DFT results

When cubic LaPd3(111) deposited on antifluorite Ir2P(111) is calculated with r2SCAN+rVV10, the separation work is 2.88 J m⁻², the shortest film–substrate distance is 2.34 Å and the interfacial contact potential is -1.35 eV.
We ran r2SCAN+rVV10 on the Ni2B(101) (CuAl2 structure)–Cd(0001) interface and found that its ideal work of separation (W_sep) is 2.35 J m⁻², its work of adhesion (capped at twice the metal surface energy) is 0.92 J m⁻², its θc is 0 degrees and its interlayer distance at the interface is 1.99 Å.
When L12 VRh3(100) deposited on tetragonal HfH2(101) is calculated with r2SCAN+rVV10, the separation work is 4.20 J m⁻², the shortest film–substrate distance is 1.77 Å and the interfacial contact potential is 1.22 eV.
We ran r2SCAN+rVV10 with HSE06 band edges on C2/c Pd5B2(100) on Pmc21 AlInN2(010) [wurtzite (10-10)] (remark: this method failed a lab check: a barrier's change between two metals on one substrate) and found that its n-type barrier height is 0.88 eV and its p-type barrier height is 1.63 eV.